Relaxed structures from a DFT study of the solute Mn on the (111) surface of Ir (Fm-3m); unreconstructed, with the B step (close-packed, with a triangular microfacet), on the vicinal (332) surface with terraces 12.5 Å wide, one Mn per 8.1 Å of step

They can include metastable forms, forms that only their symmetry keeps from distorting, and reference structures, such as a clean host or a free molecule. Many lattices were held, and may come from another functional.

A slab (80 Ir and 1 Mn atoms, net moment 2.8 μB), relaxed in PBEsol with the first 39 atoms held:
81
Lattice="8.1361 0 0 0 12.7206 0 0 0 24.6" pbc="T T F"
Ir 1.356 8.095 5.485
Ir 4.068 8.095 5.485
Ir 6.78 8.095 5.485
Ir 0 10.408 5.894
Ir 2.712 10.408 5.894
Ir 5.424 10.408 5.894
Ir 1.356 0 6.303
Ir 4.068 0 6.303
Ir 6.78 0 6.303
Ir 0 2.313 6.711
Ir 2.712 2.313 6.711
Ir 5.424 2.313 6.711
Ir 1.356 4.626 7.12
Ir 4.068 4.626 7.12
Ir 6.78 4.626 7.12
Ir 0 6.939 7.529
Ir 2.712 6.939 7.529
Ir 5.424 6.939 7.529
Ir 1.356 9.251 7.938
Ir 4.068 9.251 7.938
Ir 6.78 9.251 7.938
Ir 0 11.564 8.347
Ir 2.712 11.564 8.347
Ir 5.424 11.564 8.347
Ir 1.356 1.156 8.756
Ir 4.068 1.156 8.756
Ir 6.78 1.156 8.756
Ir 0 3.469 9.165
Ir 2.712 3.469 9.165
Ir 5.424 3.469 9.165
Ir 1.356 5.782 9.573
Ir 4.068 5.782 9.573
Ir 6.78 5.782 9.573
Ir 0 8.095 9.982
Ir 2.712 8.095 9.982
Ir 5.424 8.095 9.982
Ir 1.356 10.408 10.391
Ir 4.068 10.408 10.391
Ir 6.78 10.408 10.391
Ir 2.717 0 10.772
Ir 5.419 0 10.772
Ir 0 12.715 10.78
Ir 1.356 2.311 11.199
Ir 4.068 2.317 11.205
Ir 6.78 2.311 11.199
Ir 0 4.615 11.628
Ir 2.711 4.611 11.619
Ir 5.425 4.611 11.619
Ir 1.355 6.904 12.024
Ir 4.068 6.906 12.028
Ir 6.781 6.904 12.024
Ir 0 9.249 12.428
Ir 2.706 9.24 12.424
Ir 5.43 9.24 12.424
Ir 1.336 11.539 12.841
Ir 6.8 11.539 12.841
Ir 4.068 11.562 12.815
Ir 0 1.115 13.21
Ir 2.717 1.121 13.204
Ir 5.419 1.121 13.204
Ir 1.357 3.443 13.621
Ir 6.779 3.443 13.621
Ir 4.068 3.465 13.621
Ir 2.711 5.822 14.143
Ir 5.426 5.822 14.143
Ir 0 5.839 14.152
Ir 1.358 8.125 14.418
Ir 4.068 8.12 14.431
Ir 6.778 8.125 14.418
Ir 2.72 10.4 14.811
Ir 5.416 10.4 14.811
Mn 0 10.394 14.881
Ir 1.348 0.003 15.216
Ir 6.788 0.003 15.216
Ir 4.068 12.708 15.219
Ir 0 2.266 15.623
Ir 2.71 2.267 15.622
Ir 5.426 2.267 15.622
Ir 1.355 4.495 15.977
Ir 4.068 4.482 15.986
Ir 6.781 4.495 15.977

A slab (80 Ir and 1 Mn atoms, net moment 2 μB), relaxed in PBEsol with the first 39 atoms held:
81
Lattice="8.1361 0 0 0 12.7206 0 0 0 24.6" pbc="T T F"
Ir 1.356 8.095 5.485
Ir 4.068 8.095 5.485
Ir 6.78 8.095 5.485
Ir 0 10.408 5.894
Ir 2.712 10.408 5.894
Ir 5.424 10.408 5.894
Ir 1.356 0 6.303
Ir 4.068 0 6.303
Ir 6.78 0 6.303
Ir 0 2.313 6.711
Ir 2.712 2.313 6.711
Ir 5.424 2.313 6.711
Ir 1.356 4.626 7.12
Ir 4.068 4.626 7.12
Ir 6.78 4.626 7.12
Ir 0 6.939 7.529
Ir 2.712 6.939 7.529
Ir 5.424 6.939 7.529
Ir 1.356 9.251 7.938
Ir 4.068 9.251 7.938
Ir 6.78 9.251 7.938
Ir 0 11.564 8.347
Ir 2.712 11.564 8.347
Ir 5.424 11.564 8.347
Ir 1.356 1.156 8.756
Ir 4.068 1.156 8.756
Ir 6.78 1.156 8.756
Ir 0 3.469 9.165
Ir 2.712 3.469 9.165
Ir 5.424 3.469 9.165
Ir 1.356 5.782 9.573
Ir 4.068 5.782 9.573
Ir 6.78 5.782 9.573
Ir 0 8.095 9.982
Ir 2.712 8.095 9.982
Ir 5.424 8.095 9.982
Ir 1.356 10.408 10.391
Ir 4.068 10.408 10.391
Ir 6.78 10.408 10.391
Ir 0 12.717 10.778
Ir 2.712 12.715 10.778
Ir 5.424 12.715 10.778
Ir 1.356 2.315 11.199
Ir 4.068 2.318 11.201
Ir 6.78 2.315 11.199
Ir 0 4.614 11.628
Ir 2.71 4.618 11.628
Ir 5.426 4.618 11.628
Ir 1.345 6.894 12.042
Ir 4.068 6.906 12.027
Ir 6.791 6.894 12.042
Ir 0 9.226 12.42
Ir 2.715 9.233 12.417
Ir 5.421 9.233 12.417
Ir 1.355 11.552 12.826
Ir 4.068 11.558 12.823
Ir 6.781 11.552 12.826
Ir 0 1.124 13.204
Ir 2.713 1.123 13.205
Ir 5.423 1.123 13.205
Ir 4.068 3.447 13.624
Ir 1.347 3.462 13.619
Ir 6.789 3.462 13.619
Mn 0 5.816 14.135
Ir 2.698 5.827 14.138
Ir 5.438 5.827 14.138
Ir 1.34 8.117 14.42
Ir 4.068 8.117 14.423
Ir 6.796 8.117 14.42
Ir 0 10.399 14.822
Ir 2.712 10.407 14.823
Ir 5.424 10.407 14.823
Ir 1.357 0.003 15.223
Ir 6.779 0.003 15.223
Ir 4.068 12.707 15.223
Ir 0 2.277 15.608
Ir 2.714 2.281 15.617
Ir 5.422 2.281 15.617
Ir 1.318 4.518 15.956
Ir 4.068 4.512 15.969
Ir 6.818 4.518 15.956

A slab (80 Ir and 1 Mn atoms, net moment 3.1 μB), relaxed in PBEsol with the first 39 atoms held:
81
Lattice="8.1361 0 0 0 12.7206 0 0 0 24.6" pbc="T T F"
Ir 1.356 8.095 5.485
Ir 4.068 8.095 5.485
Ir 6.78 8.095 5.485
Ir 0 10.408 5.894
Ir 2.712 10.408 5.894
Ir 5.424 10.408 5.894
Ir 1.356 0 6.303
Ir 4.068 0 6.303
Ir 6.78 0 6.303
Ir 0 2.313 6.711
Ir 2.712 2.313 6.711
Ir 5.424 2.313 6.711
Ir 1.356 4.626 7.12
Ir 4.068 4.626 7.12
Ir 6.78 4.626 7.12
Ir 0 6.939 7.529
Ir 2.712 6.939 7.529
Ir 5.424 6.939 7.529
Ir 1.356 9.251 7.938
Ir 4.068 9.251 7.938
Ir 6.78 9.251 7.938
Ir 0 11.564 8.347
Ir 2.712 11.564 8.347
Ir 5.424 11.564 8.347
Ir 1.356 1.156 8.756
Ir 4.068 1.156 8.756
Ir 6.78 1.156 8.756
Ir 0 3.469 9.165
Ir 2.712 3.469 9.165
Ir 5.424 3.469 9.165
Ir 1.356 5.782 9.573
Ir 4.068 5.782 9.573
Ir 6.78 5.782 9.573
Ir 0 8.095 9.982
Ir 2.712 8.095 9.982
Ir 5.424 8.095 9.982
Ir 1.356 10.408 10.391
Ir 4.068 10.408 10.391
Ir 6.78 10.408 10.391
Ir 2.713 12.713 10.78
Ir 5.424 12.717 10.778
Ir 8.135 12.713 10.78
Ir 1.356 2.304 11.181
Ir 4.065 2.315 11.202
Ir 6.783 2.315 11.202
Ir 2.713 4.61 11.624
Ir 5.424 4.617 11.628
Ir 8.135 4.61 11.624
Ir 1.356 6.902 12.029
Ir 4.071 6.91 12.022
Ir 6.778 6.91 12.022
Ir 0.001 9.233 12.42
Ir 2.711 9.233 12.42
Ir 5.424 9.234 12.422
Ir 4.066 11.549 12.819
Ir 6.782 11.549 12.819
Ir 1.356 11.56 12.831
Ir 0.004 1.13 13.209
Ir 2.709 1.13 13.209
Ir 5.424 1.12 13.207
Ir 4.058 3.446 13.624
Ir 6.79 3.446 13.624
Ir 1.356 3.47 13.649
Ir 0.009 5.804 14.141
Ir 2.703 5.804 14.141
Ir 5.424 5.845 14.147
Ir 1.356 8.107 14.425
Ir 4.067 8.121 14.428
Ir 6.781 8.121 14.428
Ir 0.001 10.399 14.82
Ir 2.711 10.399 14.82
Ir 5.424 10.422 14.825
Ir 1.356 0.009 15.228
Ir 4.069 12.707 15.225
Ir 6.779 12.707 15.225
Ir -0.001 2.278 15.616
Ir 2.713 2.278 15.616
Ir 5.424 2.256 15.625
Mn 1.356 4.523 16.014
Ir 4.096 4.484 15.968
Ir 6.752 4.484 15.968

A slab (81 Ir and 1 Mn atoms, net moment 3.6 μB), relaxed in PBEsol with the first 39 atoms held:
82
Lattice="8.1361 0 0 0 12.7206 0 0 0 24.6" pbc="T T F"
Ir 1.356 8.095 5.485
Ir 4.068 8.095 5.485
Ir 6.78 8.095 5.485
Ir 0 10.408 5.894
Ir 2.712 10.408 5.894
Ir 5.424 10.408 5.894
Ir 1.356 0 6.303
Ir 4.068 0 6.303
Ir 6.78 0 6.303
Ir 0 2.313 6.711
Ir 2.712 2.313 6.711
Ir 5.424 2.313 6.711
Ir 1.356 4.626 7.12
Ir 4.068 4.626 7.12
Ir 6.78 4.626 7.12
Ir 0 6.939 7.529
Ir 2.712 6.939 7.529
Ir 5.424 6.939 7.529
Ir 1.356 9.251 7.938
Ir 4.068 9.251 7.938
Ir 6.78 9.251 7.938
Ir 0 11.564 8.347
Ir 2.712 11.564 8.347
Ir 5.424 11.564 8.347
Ir 1.356 1.156 8.756
Ir 4.068 1.156 8.756
Ir 6.78 1.156 8.756
Ir 0 3.469 9.165
Ir 2.712 3.469 9.165
Ir 5.424 3.469 9.165
Ir 1.356 5.782 9.573
Ir 4.068 5.782 9.573
Ir 6.78 5.782 9.573
Ir 0 8.095 9.982
Ir 2.712 8.095 9.982
Ir 5.424 8.095 9.982
Ir 1.356 10.408 10.391
Ir 4.068 10.408 10.391
Ir 6.78 10.408 10.391
Ir -0.001 12.713 10.781
Ir 2.712 12.713 10.78
Ir 5.425 12.713 10.781
Ir 1.355 2.311 11.196
Ir 4.069 2.311 11.196
Ir 6.78 2.315 11.201
Ir 2.712 4.605 11.609
Ir 5.425 4.614 11.63
Ir 8.135 4.614 11.63
Ir 1.353 6.912 12.03
Ir 4.071 6.912 12.03
Ir 6.78 6.91 12.025
Ir 0 9.237 12.413
Ir 2.712 9.232 12.433
Ir 5.425 9.237 12.413
Ir 6.78 11.546 12.832
Ir 1.358 11.552 12.831
Ir 4.066 11.552 12.831
Ir 0 1.126 13.213
Ir 2.712 1.129 13.215
Ir 5.424 1.126 13.213
Ir 1.354 3.444 13.624
Ir 4.07 3.444 13.624
Ir 6.78 3.441 13.628
Ir 2.712 5.784 14.069
Ir 5.44 5.828 14.147
Ir 8.12 5.828 14.147
Ir 6.78 8.125 14.422
Ir 1.358 8.12 14.481
Ir 4.066 8.12 14.481
Ir 0.001 10.404 14.824
Ir 2.712 10.417 14.839
Ir 5.423 10.404 14.824
Ir 1.355 0.006 15.231
Ir 4.069 0.006 15.231
Ir 6.78 12.708 15.23
Ir 2.712 2.297 15.631
Ir 5.43 2.274 15.63
Ir 8.13 2.274 15.63
Ir 1.358 4.536 16
Ir 4.066 4.536 16
Ir 6.78 4.5 15.986
Mn 2.712 6.813 16.321

A slab (81 Ir and 1 Mn atoms, net moment 3.9 μB), relaxed in PBEsol with the first 39 atoms held:
82
Lattice="8.1361 0 0 0 12.7206 0 0 0 24.6" pbc="T T F"
Ir 1.356 8.095 5.485
Ir 4.068 8.095 5.485
Ir 6.78 8.095 5.485
Ir 0 10.408 5.894
Ir 2.712 10.408 5.894
Ir 5.424 10.408 5.894
Ir 1.356 0 6.303
Ir 4.068 0 6.303
Ir 6.78 0 6.303
Ir 0 2.313 6.711
Ir 2.712 2.313 6.711
Ir 5.424 2.313 6.711
Ir 1.356 4.626 7.12
Ir 4.068 4.626 7.12
Ir 6.78 4.626 7.12
Ir 0 6.939 7.529
Ir 2.712 6.939 7.529
Ir 5.424 6.939 7.529
Ir 1.356 9.251 7.938
Ir 4.068 9.251 7.938
Ir 6.78 9.251 7.938
Ir 0 11.564 8.347
Ir 2.712 11.564 8.347
Ir 5.424 11.564 8.347
Ir 1.356 1.156 8.756
Ir 4.068 1.156 8.756
Ir 6.78 1.156 8.756
Ir 0 3.469 9.165
Ir 2.712 3.469 9.165
Ir 5.424 3.469 9.165
Ir 1.356 5.782 9.573
Ir 4.068 5.782 9.573
Ir 6.78 5.782 9.573
Ir 0 8.095 9.982
Ir 2.712 8.095 9.982
Ir 5.424 8.095 9.982
Ir 1.356 10.408 10.391
Ir 4.068 10.408 10.391
Ir 6.78 10.408 10.391
Ir 5.424 0.004 10.77
Ir 2.715 12.717 10.78
Ir 8.133 12.717 10.78
Ir 1.356 2.313 11.199
Ir 4.073 2.319 11.199
Ir 6.775 2.319 11.199
Ir 0 4.611 11.624
Ir 2.712 4.611 11.624
Ir 5.424 4.612 11.623
Ir 1.356 6.908 12.035
Ir 4.068 6.902 12.028
Ir 6.78 6.902 12.028
Ir 0.006 9.238 12.417
Ir 2.706 9.238 12.417
Ir 5.424 9.236 12.414
Ir 1.356 11.551 12.835
Ir 4.065 11.555 12.824
Ir 6.783 11.555 12.824
Ir 0.002 1.118 13.206
Ir 2.71 1.118 13.206
Ir 5.424 1.114 13.218
Ir 1.356 3.441 13.62
Ir 4.068 3.443 13.624
Ir 6.78 3.443 13.624
Ir 2.715 5.82 14.145
Ir 5.424 5.824 14.143
Ir 8.134 5.82 14.145
Ir 1.356 8.108 14.429
Ir 4.067 8.106 14.421
Ir 6.781 8.106 14.421
Ir 2.768 10.372 14.85
Ir 5.424 10.401 14.82
Ir 8.08 10.372 14.85
Ir 4.073 0.001 15.233
Ir 6.775 0.001 15.233
Ir 1.356 0.045 15.269
Ir 2.721 2.281 15.625
Ir 5.424 2.282 15.627
Ir 8.127 2.281 15.625
Ir 1.356 4.502 15.978
Ir 4.068 4.502 15.983
Ir 6.781 4.502 15.983
Mn 1.356 10.843 16.824

A slab (81 Ir and 1 Mn atoms, net moment 3.9 μB), relaxed in PBEsol with the first 39 atoms held:
82
Lattice="8.1361 0 0 0 12.7206 0 0 0 24.6" pbc="T T F"
Ir 1.356 8.095 5.485
Ir 4.068 8.095 5.485
Ir 6.78 8.095 5.485
Ir 0 10.408 5.894
Ir 2.712 10.408 5.894
Ir 5.424 10.408 5.894
Ir 1.356 0 6.303
Ir 4.068 0 6.303
Ir 6.78 0 6.303
Ir 0 2.313 6.711
Ir 2.712 2.313 6.711
Ir 5.424 2.313 6.711
Ir 1.356 4.626 7.12
Ir 4.068 4.626 7.12
Ir 6.78 4.626 7.12
Ir 0 6.939 7.529
Ir 2.712 6.939 7.529
Ir 5.424 6.939 7.529
Ir 1.356 9.251 7.938
Ir 4.068 9.251 7.938
Ir 6.78 9.251 7.938
Ir 0 11.564 8.347
Ir 2.712 11.564 8.347
Ir 5.424 11.564 8.347
Ir 1.356 1.156 8.756
Ir 4.068 1.156 8.756
Ir 6.78 1.156 8.756
Ir 0 3.469 9.165
Ir 2.712 3.469 9.165
Ir 5.424 3.469 9.165
Ir 1.356 5.782 9.573
Ir 4.068 5.782 9.573
Ir 6.78 5.782 9.573
Ir 0 8.095 9.982
Ir 2.712 8.095 9.982
Ir 5.424 8.095 9.982
Ir 1.356 10.408 10.391
Ir 4.068 10.408 10.391
Ir 6.78 10.408 10.391
Ir 0 12.714 10.784
Ir 2.715 12.717 10.779
Ir 5.421 12.717 10.779
Ir 1.358 2.315 11.201
Ir 4.068 2.33 11.184
Ir 6.778 2.315 11.201
Ir 0 4.612 11.624
Ir 2.711 4.612 11.626
Ir 5.425 4.612 11.626
Ir 1.356 6.904 12.03
Ir 4.068 6.902 12.026
Ir 6.78 6.904 12.03
Ir 0 9.234 12.409
Ir 2.71 9.239 12.422
Ir 5.426 9.239 12.422
Ir 1.351 11.555 12.834
Ir 4.068 11.551 12.834
Ir 6.785 11.555 12.834
Ir 0 1.117 13.214
Ir 2.716 1.123 13.202
Ir 5.42 1.123 13.202
Ir 1.354 3.436 13.625
Ir 4.068 3.441 13.622
Ir 6.783 3.436 13.625
Ir 0 5.82 14.145
Ir 2.714 5.826 14.147
Ir 5.422 5.826 14.147
Ir 1.355 8.112 14.422
Ir 4.068 8.112 14.423
Ir 6.781 8.112 14.422
Ir 2.719 10.393 14.831
Ir 5.417 10.393 14.831
Ir 0 10.361 14.856
Ir 4.068 0 15.225
Ir 1.389 0.005 15.275
Ir 6.747 0.005 15.275
Ir 0 2.281 15.635
Ir 2.716 2.278 15.621
Ir 5.421 2.278 15.621
Ir 1.358 4.502 15.98
Ir 4.068 4.502 15.983
Ir 6.779 4.502 15.98
Mn 0 11.616 17.008
